Simulation summary

RhPtCu₆ (space group P-6m2) by MACE-MPA-0 (machine-learned potential) => bulk modulus B 153 GPa
VCoSi (space group F-43m), +3% biaxial strain in the (001) plane by GW (G0W0@PBE) => calculated minimum direct band gap 1.490 eV